Calculated properties

At the optB88-vdW level, Mg3ZnO4 (No. 123) shows a ΔHf of -2.84 eV atom⁻¹.